Computed values

Q: What does r2SCAN give for Ti substituting for Hf (site 1 of 2) in CaHf4S8 [R-3m] (1-in-8 replacement)?
A: The substitution energy E_sub is 0.47 eV.

Q: What does r2SCAN give for In substituting for Zn (site 1 of 3) in Ca2PdZn4Si3 [P-4m2] (1-in-12 replacement)?
A: The substitution energy E_sub is 0.71 eV.

Q: What does LDA give for Ni substituting for Nb (6-fold site) in Nb3Si2 [P4/mbm] (1-in-18 replacement) (remark: doubtful: it includes the strain energy of another functional's geometry)?
A: The substitution energy E_sub is 1.38 eV.

Task: estimate the r2SCAN result for Sb substituting for Nb in rock-salt NbC [Fm-3m] (1 in 16).
Answer: substitution energy E_sub 6.12 eV

Q: What does PET-MAD-S 1.6 (machine-learned potential) give for Si substituting for Sb in La2YSb2 [P4/mbm] (1-in-16 replacement)?
A: The substitution energy E_sub is 1.19 eV.

Task: estimate the PBEsol result for Mg substituting for Zr (next to 12 Zn and 4 Zr) in ScZr3Zn8 [P3m1] (1 in 9).
Answer: substitution energy E_sub 0.48 eV

Task: estimate the r2SCAN result for W substituting for Fe in bcc Fe [Im-3m] (1 in 32).
Answer: substitution energy E_sub 0.55 eV

Task: estimate the HSE06 result for B substituting for C (next to 3 Hf and 3 V) in Hf2VC3 [P-3m1] (1-in-12 replacement) (remark: doubtful: it includes the strain energy of another functional's geometry).
Answer: substitution energy E_sub 0.41 eV

Task: estimate the LDA result for Ge substituting for Al (next to 6 C) in aluminum monoxycarbide [R-3m] (1-in-16 replacement) (remark: doubtful: it includes the strain energy of another functional's geometry).
Answer: substitution energy E_sub 3.58 eV

Task: estimate the MACE-MPA-0 (machine-learned potential) result for Sb substituting for B in Mg3BN3 [P63/mmc] (1 in 6).
Answer: substitution energy E_sub 4.08 eV

Q: What does MS0 give for Mo substituting for Cr in Sc2CrH6 [Fm-3m] (1 in 4)?
A: The substitution energy E_sub is 0.45 eV.

Task: estimate the PBEsol result for Co substituting for Pt in La2PtAuZn4 [Amm2] (1-in-4 replacement).
Answer: substitution energy E_sub 1.96 eV

Task: estimate the mBEEF result for Pb substituting for In (site 2 of 2) in In2Al2BAs5 [R3m] (1 in 8) (remark: doubtful: it includes the strain energy of another functional's geometry).
Answer: substitution energy E_sub 1.35 eV

Task: estimate the LDA result for Bi substituting for Cu in chalcopyrite CuBSe2 (1-in-10 replacement) (remark: doubtful: it includes the strain energy of another functional's geometry).
Answer: substitution energy E_sub 4.24 eV

Q: What does HSE06 give for Sb substituting for As (next to 4 In) in In3GaPAs3 [P1] (1-in-12 replacement)?
A: The substitution energy E_sub is 0.62 eV.

Q: What does PET-OMat-S (machine-learned potential) give for Ru substituting for Ir in MgIrZn2 [I4/mmm] (1-in-9 replacement)?
A: The substitution energy E_sub is 0.88 eV.

Task: estimate the r2SCAN result for Ga substituting for Sn in SnGe2Si5 [Amm2] (1-in-4 replacement).
Answer: substitution energy E_sub -0.23 eV

Q: What does SevenNet-0 (machine-learned potential) give for Ag substituting for In in Pd7In [Fm-3m] (1-in-4 replacement)?
A: The substitution energy E_sub is 1.85 eV.

Task: estimate the PBEsol result for Br substituting for S in TiS [P63/mmc] (1 in 18).
Answer: substitution energy E_sub 2.15 eV

Q: What does r2SCAN give for Cu substituting for Fe in ScFe4P2 [P42/mnm] (1-in-16 replacement)?
A: The substitution energy E_sub is 0.29 eV.

Q: What does HSE06 give for In substituting for Si in LaAu6Si2 [P4/mmm] (1-in-8 replacement)?
A: The substitution energy E_sub is 0.45 eV.

Q: What does r2SCAN+D3(BJ) give for Ge substituting for Sn in HfTaSn2S8 [C2/m] (1 in 4)?
A: The substitution energy E_sub is 0.72 eV.

Task: estimate the PET-MAD-S 1.6 (machine-learned potential) result for Mg substituting for In in In2SbBi [P-4m2] (1-in-16 replacement).
Answer: substitution energy E_sub -0.05 eV

Q: What does r2SCAN give for Mn substituting for Pb in pyrite-type lead dioxide [Pa-3] (1-in-8 replacement)?
A: The substitution energy E_sub is -2.03 eV.